Crystal & Space group & System & Theory & Remark & Result \\
\hline
β-Ga2O3 & C2/m & Sr on Ga's site, on the Ga site with 6 O neighbours at a mean 2.00 Å, net spin 1 μB at charge 0 and 0 μB at charge -1 & r²SCAN & the same atoms are lower as another defect; such values missed their lab check & effective phonon energy (charge 0, along the 0/-1 configuration coordinate) 22 meV; relaxation energy (charge -1, from the geometry of charge 0) 1.03 eV; Huang Rhys factor (charge -1, from the geometry of charge 0) 25; effective phonon energy (charge -1, along the 0/-1 configuration coordinate) 35 meV; emission width at 0 K (electron capture at charge 0) 0.59 eV \\
monoclinic HfO$_2$ & - & In$_{Hf}$–Lu$_{Hf}$ complex, spin state with total moment 0 μB for defect charge 0 and 1 μB for defect charge -1 & r²SCAN & one charge is never the lowest (negative U); one vibration describes it poorly; such values missed their lab check & effective phonon energy (charge 0, along the 0/-1 configuration coordinate) 67 meV; Huang Rhys factor (charge -1, from the geometry of charge 0) 130; effective phonon energy (charge -1, along the 0/-1 configuration coordinate) 28 meV \\